Compound & Space group & Case & Theory & Remark & Result \\
\hline
monoclinic HfO2 & P21/c & W on Hf's site next to a vacancy of O, on the O site with 3 Hf neighbours at a mean 2.08 Å, net spin 1 μB at charge +3 and 2 μB at charge +2 & r²SCAN + one-dimensional multiphonon theory with HSE06 coupling & the spin is unsure; the pair isn't bound at some charges; other routes probably dominate; such values missed their lab check badly, and real capture can be far faster & electron capture cross section by direct multiphonon emission at 300 K for the defect in charge state +3 1.5e-18 cm² \\
anatase (titanium dioxide) & - & chromium substitutional on titanium, total spin moment of 1 μB in the +1 charge state and 2 μB in the 0 charge state & HSE06 + one-dimensional multiphonon theory & the host also self-traps holes; such values missed their lab check badly, and real capture can be far faster & direct MPE hole capture cross section at 300 K (initial charge 0) 3.9e-16 cm²; direct MPE hole capture cross section at 150 K (initial charge 0) 5.4e-16 cm²; direct MPE hole capture cross section at 450 K (initial charge 0) 3.3e-16 cm²; direct multiphonon rate coefficient for hole capture at T = 300 K into the defect with initial charge q = 0 3.8e-09 cm³/s; activation energy of the hole capture cross section near 300 K for charge state 0 -0.01 eV \\
theta-alumina & C2/m & nitrogen substitutional on oxygen, oxygen site having 3 aluminum neighbours, mean distance 1.79 Å, excess of spin-up over spin-down worth 1 μB at charge 0 and 0 μB at charge -1, charge -1 relaxed to a metastable form & r²SCAN + one-dimensional multiphonon theory with HSE06 coupling & from an extrapolated curve; other routes probably dominate; such values missed their lab check badly, and real capture can be far faster & direct MPE hole capture cross section at 300 K (initial charge -1) 5.3e-16 cm² \\
diamond cubic Si & Fd-3m & Ga on Si's site next to Ga on Si's site, net spin 0 μB at charge 0 and 1 μB at charge -1 & HISS + one-dimensional multiphonon theory with HSE06 coupling & from an extrapolated curve; such values missed their lab check badly, and real capture can be far faster & electron capture cross section by direct multiphonon emission at 300 K for the defect in charge state 0 2.4e-16 cm² \\
tetragonal strontium titanate & - & copper substitutional on titanium, total spin moment of 1 μB in the +2 charge state and 0 μB in the +1 charge state & DD-r²SCAN + one-dimensional multiphonon theory with HSE06 coupling & a lower electronic state was found; depends on the cell's size; may include a distortion of the host itself; other routes probably dominate; such values missed their lab check badly, and real capture can be far faster & electron capture cross section by direct multiphonon emission at 300 K for the defect in charge state +2 9e-20 cm² \\
C & Fd-3m & S on C's site, net spin 0 μB at charge 0 and 1 μB at charge -1 & HSE06 + one-dimensional multiphonon theory & such values missed their lab check badly, and real capture can be far faster & electron capture cross section by direct multiphonon emission at 300 K for the defect in charge state 0 1.8e-15 cm²; electron capture cross section by direct multiphonon emission at 150 K for the defect in charge state 0 2.7e-15 cm²; electron capture cross section by direct multiphonon emission at 450 K for the defect in charge state 0 1.4e-15 cm²; electron capture coefficient C$_{n}$ at 300 K by direct multiphonon capture, initial charge state 0 3e-08 cm³/s; E$_{σ}$ for electron capture near 300 K, initial charge state q = 0 -0.02 eV \\
β-gallium oxide & C2/m & vacancy-sulfur pair (V$_\text{Ga}$–S$_\text{O}$), with the Ga site 4-coordinated by O (⟨d⟩ = 1.84 Å) and the O site 3-coordinated by Ga (⟨d⟩ = 1.87 Å), net spin moment 0 μ_B at q = +3, 1 μ_B at q = +2 & HSE06 + one-dimensional multiphonon theory & it has rearranged away from the named sites; the same atoms are lower as another defect; one charge is never the lowest (negative U); one vibration describes it poorly; from an extrapolated curve; near or past the s-wave limit, so it only shows fast capture; such values missed their lab check badly, and real capture can be far faster & electron capture cross section by direct multiphonon emission at 300 K for the defect in charge state +3 1.1e-13 cm²; electron capture cross section by direct multiphonon emission at 450 K for the defect in charge state +3 1.7e-13 cm²; electron capture coefficient C$_{n}$ at 300 K by direct multiphonon capture, initial charge state +3 2.4e-06 cm³/s; E$_{σ}$ for electron capture near 300 K, initial charge state q = +3 0.04 eV \\
3C-SiC & F-43m & Zn on Si's site, net spin 1 μB at charge -1 and 0 μB at charge -2 & HISS + one-dimensional multiphonon theory with HSE06 coupling & such values missed their lab check badly, and real capture can be far faster & electron capture cross section by direct multiphonon emission at 300 K for the defect in charge state -1 2.8e-19 cm² \\
beta-silicon nitride & P6$_{3}$/m & oxygen-hafnium pair (O$_\text{i}$–Hf$_\text{Si}$), spin state with total moment 1 μB for defect charge -1 and 0 μB for defect charge -2, metastable form of the defect at charge -2 & HSE06 + one-dimensional multiphonon theory & one charge is never the lowest (negative U); such values missed their lab check badly, and real capture can be far faster & electron capture cross section by direct multiphonon emission at 300 K for the defect in charge state -1 1.9e-23 cm²; electron capture cross section by direct multiphonon emission at 450 K for the defect in charge state -1 3.6e-22 cm²; electron capture coefficient C$_{n}$ at 300 K by direct multiphonon capture, initial charge state -1 2.6e-16 cm³/s; E$_{σ}$ for electron capture near 300 K, initial charge state q = -1 0.18 eV \\
bixbyite indium oxide & - & tellurium substitutional on oxygen, total spin moment of 1 μB in the +1 charge state and 0 μB in the 0 charge state & DD-r²SCAN + one-dimensional multiphonon theory with HSE06 coupling & one charge is never the lowest (negative U); other routes probably dominate; depends on where the coupling is taken; such values missed their lab check badly, and real capture can be far faster & electron capture cross section by direct multiphonon emission at 300 K for the defect in charge state +1 6.1e-15 cm² \\
zinc-blende ZnS & F-43m & Sc on Zn's site, net spin 0 μB at charge +1 and 1 μB at charge 0 & DD-r²SCAN + one-dimensional multiphonon theory with HSE06 coupling & other routes probably dominate; such values missed their lab check badly, and real capture can be far faster & electron capture cross section by direct multiphonon emission at 300 K for the defect in charge state +1 2.1e-20 cm² \\
zinc-blende SiGe & - & hydrogen-carbon pair (H$_\text{i}$–C$_\text{Si}$), ordered compound, not a random alloy, M$_{tot}$(q = 0) = 1 μB, M$_{tot}$(q = -1) = 0 μB, q = -1 in a local, not global, energy minimum & DD-r²SCAN + one-dimensional multiphonon theory with HSE06 coupling & the same atoms are lower as another defect; such values missed their lab check badly, and real capture can be far faster & electron capture cross section by direct multiphonon emission at 300 K for the defect in charge state 0 4.1e-14 cm² \\
baddeleyite (zirconia) & - & antimony substitutional on zirconium, total spin moment of 0 μB in the +1 charge state and 1 μB in the 0 charge state & r²SCAN + one-dimensional multiphonon theory with HSE06 coupling & one charge is never the lowest (negative U); from an extrapolated curve; near or past the s-wave limit, so it only shows fast capture; such values missed their lab check badly, and real capture can be far faster & electron capture cross section by direct multiphonon emission at 300 K for the defect in charge state +1 2.8e-13 cm² \\
HZO (HfZrO$_{4}$) & Pc & hydrogen-vacancy pair (H$_\text{i}$–V$_\text{O}$), O site, 2 Hf + 2 Zr neighbours at a mean 2.19 Å, net moment 1 μB at charge 0 and 0 μB at charge -1, metastable form at charge 0 & r²SCAN + one-dimensional multiphonon theory with HSE06 coupling & one charge is never the lowest (negative U); one vibration describes it poorly; near or past the s-wave limit, so it only shows fast capture; such values missed their lab check badly, and real capture can be far faster & electron capture cross section by direct multiphonon emission at 300 K for the defect in charge state 0 2.6e-14 cm² \\
CuAu-type InGaAs$_{2}$ & - & copper substitutional on gallium, total spin moment of 1 μB in the -1 charge state and 0 μB in the -2 charge state & DD-r²SCAN + one-dimensional multiphonon theory with HSE06 coupling & other routes probably dominate; such values missed their lab check badly, and real capture can be far faster & electron capture cross section by direct multiphonon emission at 300 K for the defect in charge state -1 1.1e-19 cm² \\
2H-molybdenum disulfide & - & chlorine substitutional on sulfur, total spin moment of 0 μB in the +1 charge state and 1 μB in the 0 charge state & DD-r²SCAN + one-dimensional multiphonon theory with HSE06 coupling & other routes probably dominate; such values missed their lab check badly, and real capture can be far faster & direct MPE hole capture cross section at 300 K (initial charge 0) 3.6e-20 cm² \\